First-principles data

Sr2PbO4-type cadmium stannate, (010) surface plane, 10.1 Å slab | PBE+D3 | electron affinity: 5.2 eV
MgZnSe2 [P3m1], (11-20) surface, 8.3 Å film | r2SCAN+D4 | electron affinity: 3.3 eV
MgCdS2 [R-3m], (11-20) surface, 7.6 Å film | HSE06@PBE | electron affinity: 4.0 eV
wolframite-type MgWO4 [P2/c], (001) surface, 7.4 Å film | HSE06@PBE | electron affinity: 3.5 eV
GeSiO4 [P21], (001) surface, 7.0 Å film | PBEsol | electron affinity: 5.3 eV
rhombohedral Bi2Te2Se [No. 166], nanosheet, 1 ML | rev-vdW-DF2 | electron affinity: 4.7 eV
4H-tin disulfide [No. 186], nanosheet, N = 3 layers | PBEsol+D3(BJ) (remark: doubtful) | electron affinity: 5.4 eV; vs measured: SnS2 (P-3m1): electron affinity 4.16 eV (single crystal, 300 K, slight surface contamination, possible band bending, XPS and IPES)
rhombohedral AlInPAs [No. 160], (11-20) surface plane, 10.2 Å slab | LDA | electron affinity: 4.5 eV
tetragonal potassium tetrafluoroaluminate [No. 119], (100) surface plane, 11.0 Å slab | r2SCAN+rVV10 | electron affinity: 1.9 eV
chalcopyrite CdGeAs2 [I-42d], (110) surface, 4.2 Å film | LDA | electron affinity: 4.6 eV
trigonal zinc silicon nitride [No. 156], (11-20) surface plane, 4.6 Å slab | HSEsol | electron affinity: 4.0 eV
rutile MgF2 [P42/mnm], (001) surface, 13.7 Å film | PBEsol | electron affinity: 1.7 eV
zincblende gallium nitride, (110) surface plane, 8.0 Å slab | PBEsol | electron affinity: 4.3 eV; vs measured: GaN (wurtzite, P63mc): electron affinity 4.2 eV
trigonal Al2InScN4 [No. 156], (11-20) surface plane, 8.3 Å slab | LDA | electron affinity: 3.7 eV
Bi2Te3 [R-3m], sheet, 2 layers | PBE | electron affinity: 4.3 eV; vs measured: Bi2Te3 (R-3m): electron affinity 5.2 eV
trigonal ZnCdSSe [No. 156], (11-20) surface plane, 4.0 Å slab | PBEsol | electron affinity: 3.6 eV
zirconia, (100)-oriented film, ~10 Å thick | revPBE | electron affinity: 3.4 eV
orthorhombic GeSi3 [No. 31], (010) surface plane, 7.8 Å film with H-terminated surfaces | r²SCAN | electron affinity: 3.5 eV
tetragonal ZnMg3O4 [No. 123], (110) surface plane, 6.3 Å slab | r2SCAN+D4 | electron affinity: 1.9 eV
wurtzite magnesium selenide [No. 186], (11-20) surface plane, 10.5 Å slab | HSE06@PBE | electron affinity: 3.1 eV
monoclinic ZrHfSe4 [No. 11], nanosheet, N = 2 layers | HSE06@PBE (remark: doubtful: the step to a band edge, which was taken from another method's bands, may not hold here) | electron affinity: 4.7 eV
rhombohedral BiSbSe3 [No. 160], nanosheet, N = 3 layers | LDA (remark: doubtful) | electron affinity: 5.4 eV
RbLuOS [R3m], (11-20) surface, 3.7 Å film | r²SCAN | electron affinity: 1.7 eV
trigonal Al2PAs [No. 156], (11-20) surface plane, 3.9 Å slab | PBEsol | electron affinity: 3.8 eV
orthorhombic SiGe [No. 51], (001) surface plane, 22.0 Å film with H-terminated surfaces | LDA | electron affinity: 4.0 eV
trigonal ScGe2SbS5 [No. 156], nanosheet, 1 ML | r²SCAN (remark: doubtful) | electron affinity: 5.6 eV
In5GaTe3Se3, sheet | rSCAN | electron affinity: 4.1 eV
In3PAsSb [Imm2], (100) surface, 4.4 Å film | PBE | electron affinity: 3.7 eV
trigonal Ge3SSeTe [No. 156], (11-20) surface plane, 9.9 Å slab | WC | electron affinity: 4.0 eV
monoclinic MoWS3Se [No. 8], nanosheet, 1 ML | rev-vdW-DF2 (remark: doubtful) | electron affinity: 4.3 eV
rutile ZnF2 [P42/mnm], (001) surface, 4.7 Å film | HSE06@PBE | electron affinity: 3.5 eV
trigonal Ga2AlAs3 [No. 156], (11-20) surface plane, 4.0 Å slab | HSE06@PBE | electron affinity: 3.4 eV